Simulation summary

Crystal; Symmetry; Case; Functional; Remark; Result
FrLaO2; P63/mmc; using the FrYO2 cell parameters; HSE03+SOC; -; theoretical band gap 3.70 eV
VGeO4; I-4; [001] axis strained uniaxially by -2%; DFT-HSE06; -; net magnetic moment 0.17 μB per atom
K3BAs2; C2/c; -; r2SCAN+D3(BJ)-ATM; -; highest zone-centre vibration of the computed cell 1003 cm⁻¹
Rh2Co4AlGa5; I4/mmm; -; PBEsol+SOC; -; net magnetic moment 0.07 μB per atom
Co4Ni2Pt3; C2/m; -; PBEsol+DMFT; -; "largest lasting moment of a d shell in the paramagnet 1.293 μB; largest instantaneous moment of a d shell 1.789 μB; mass enhancement of the quasiparticles 2.937"
TaB; Cmcm; [100], [010] shear strain component = +1.5%; DFT-HSE06; without LO-TO splitting; highest zone-center phonon frequency 603 cm⁻¹
BiSbS2F2; Pmn21; -; rVV10; -; volume 19.4 Å³ per atom
Sr2MnCdO2Se2; Cm; -; PBEsol+DMFT; -; "largest lasting moment of a d shell in the paramagnet 4.779 μB; largest instantaneous moment of a d shell 4.803 μB"
MoCu6Zn; P4/mmm; -; r2SCAN-L; -; density of states within about 0.2 eV of the Fermi level 0.725 states/eV per atom
MgCdTe2; P-4m2; -; PET-MAD-S 1.6 (machine-learned potential); -; "mean lattice thermal conductivity at 300 K 6.165 W/(m K); lattice thermal conductivity across the c axis at 300 K 6.336 W/(m K); lattice thermal conductivity along the c axis at 300 K 5.824 W/(m K); mean lattice thermal conductivity at 300 K with a single isotope of each element 6.320 W/(m K)"
Ga3Al3N2As4; P3m1; -; MACE-MPA-0 (machine-learned potential); -; bulk modulus 77 GPa
NaKInGaF6; F-43m; -; MS1; doubtful: the cell and its end members may not have kept one structure; energy of mixing from NaIn2GaF6 and NaK2GaF6 in the Fm-3m structure 0.369 meV/atom
Nb3CrC4; Pm-3m; +2% equibiaxial strain in (001); DFT-HSE06; -; volume 11.1 Å³ per atom
BaSrTiTe4; P21/m; -; DFT-r2SCAN; -; volume 37.6 Å³ per atom
V2In; I4/mmm; -1% equibiaxial strain in (001); N12; -; lowest optical phonon at the zone centre (negative if imaginary) 153.0 cm⁻¹
Hf2Nb2CN3; P4mm; -; DFT-HSE06; -; theoretical band gap 0.00 eV